When a (101)-oriented surface of monoclinic CaBiO5P (P21/c) is calculated with r2SCAN meta-GGA, the surface energy is 0.7 J/m2.
We ran r2SCAN meta-GGA on orthorhombic ZnRh4NbMg4 (Cmmm) and found that its formation energy is -0.5 eV/atom.
We ran G0W0 from r2SCAN on rhombohedral BaTh2C2N6 (R-3m) and found that its computed band gap by G0W0 is 3.09 eV.
When rhombohedral Ti5ON3 (R3m) is calculated with r2SCAN meta-GGA, the volume is 10 Å³/atom.
When Ca6FeCrN6 (Amm2) is calculated with r2SCAN meta-GGA, the shear modulus is 53 GPa and the Young's modulus is 134 GPa.
When orthorhombic SnWV (Cmcm) is calculated with r2SCAN meta-GGA, the volume is 18 Å³/atom.
When a (111)-oriented surface of cubic Cu4MgY (F-43m) is calculated with r2SCAN meta-GGA, the surface energy is 1.5 J/m2.
We ran r2SCAN meta-GGA on cubic CuPd6La2 (Fm-3m) and found that its volume is 19 Å³/atom.
We ran r2SCAN meta-GGA on Mg7Sn9F48 (R-3) and found that its density is 4.05 g/cm³, its energy above competing phases is 14 meV/atom and its cohesive energy is 4.39 eV/atom.
When monoclinic hafnium titanate (HfTiO4) (P2/c) is calculated with HSEsol, the magnetic moment is 0.0 μB/atom.
When Li2GdSiN3 (C2/m) is calculated with HSE06 hybrid DFT, the computed least direct gap is 3.35 eV and the computed band gap with spin-orbit coupling is 3.13 eV.
When a (170)-oriented surface of orthorhombic Zn5Ba4As4O3 (C2221) is calculated with r2SCAN meta-GGA (remark: on (170), C next to Ba, H to O), the energy of CH4's fragments side by side in r2SCAN is -0.02 eV.